DFT results

crystal, symmetry, system, theory, remark, result
Ga₂Al₂SbAs₃, "Pmm2, orthorhombic", -0.75% (001) biaxial strain, GFN1-xTB (tight binding), -, strain energy per atom 0.651 meV atom⁻¹; average in-plane stress (tensile positive) -0.581 GPa
MoInO₄F, "C2/m, monoclinic", [001] axis strained uniaxially by -3%, r²SCAN+rVV10, doubtful: it relaxed to a cell whose proportions differ from the given one's by over 8%, strain energy per atom 0.508 meV atom⁻¹; uniaxial stress σ (positive in tension) -0.377 GPa
InO (indium monoxide), "I4/mmm, tetragonal", +2% (001) biaxial strain, PBEsol, -, strain energy per atom 7.421 meV atom⁻¹; average in-plane stress (tensile positive) 3.293 GPa
La₃CdO, "Pm3̄m, cubic", [110] axis strained uniaxially by +1%, PET-MAD-S 1.6 (machine-learned potential), -, strain energy per atom 0.713 meV atom⁻¹; uniaxial stress σ (positive in tension) 0.855 GPa